Computed values

Calculations on In3Ga2AlP6 [P3m1] with DFT-PBEsol yield an electron effective mass of 0.18 electron masses. With DFT-r2SCAN, we obtain for Zn5SSe2Te2 [Imm2] (-2.4% uniaxial deformation along [100], cell otherwise fixed) an electron effective mass of 0.14 electron masses. With DFT-PBEsol, we obtain for SrTaSbO6 [F-43m] (in the CaTaSbO6 lattice) an electron effective mass of 0.37 electron masses. Calculations on WMoSe3Te [P3m1] (-0.8% uniaxial strain along [0001]) with PBE+D3(BJ) yield an electron effective mass of 0.48 electron masses.